Simulation summary

Calculations on a (11-20) surface slab of Ca2 F2 S1 (ca. 10 Å thick, in the ordered crystal's own setting) with WC yield an electron affinity of 1.45 eV. With DFT (r2SCAN), we obtain for Cu4 Ge1 Hg2 Pb1 S6 Se2 (Cm, #8) a volume of 21.9 Å³ per atom. Calculations on Ca1 Pt1 Si1(001) (P2_13, #198) (thickness t = 6.3 Å) with DFT (r2SCAN) yield a mean distance to the nearest neighbour of 2.523 Å, a distance between the film's outermost nuclei of 5.188 Å and a shortest distance between two atoms of 2.265 Å. Calculations on Ag5 Au6 Ge1(010) (C2/m, #12) (thickness t = 4.3 Å) with DFT (PBEsol) yield a surface energy of 1.20 J/m². With BEEF-vdW, we obtain for neutral Te_Bi (6-fold site) in Bi2 S1 Te2 (P-1, #2) (supercell of 30 atoms) (remark: doubtful) a net spin moment of the cell of 0.311 μB and a largest spin moment on one atom of 0.035 μB. With DFT (PBEsol), we obtain for neutral V_N (site 2 of 5) in Hf3 N5 Ti1 Zr1 (R3m, #160) (40-atom cell, μ_i = μ_i(pure element)) a formation energy of 3.41 eV. Calculations on Se_P (site 4 of 7) in Al6 B1 P7 (R3m, #160) (sublattice concentration 1/21) with DD-RSH-CAM yield a calculated widest gap near the Fermi level of 1.357 eV and a largest spin moment on one atom of 0.042 μB. With hybrid DFT (HSE06), we obtain for neutral Sr_Ag in Ag2 Ba2 Sr1 (P4/mbm, #127) (30-atom cell, μ_i = μ_i(pure element)) (remark: doubtful: it includes the strain energy of another functional's geometry) a formation energy of 1.96 eV. Calculations on a (100) surface slab of K1 Li1 S1 (ca. 13 Å thick, outermost potassium exchanged for sodium) with DFT (r2SCAN) yield an ionization energy of 4.86 eV. With DFT (r2SCAN), we obtain for Al3 As2 P1(100) (C2, #5) (thickness t = 11.9 Å) a calculated smallest direct gap of 1.434 eV. With hybrid DFT (HSE06), we obtain for Ge_P in Ag1 In3 P2 Te2 (P-4m2, #115) (12.5% Ge doping) (remark: doubtful: differences from other cells or methods may come from unequal k-meshes, smearings or other settings) a calculated widest gap near the Fermi level of 0.627 eV. Calculations on Cl_Se in a sheet of Ga1 Se1 (sublattice concentration 1/18) with hybrid DFT (HSE06) yield a calculated widest gap near the Fermi level of 2.287 eV and a calculated gap between filled and empty levels of 0.000 eV.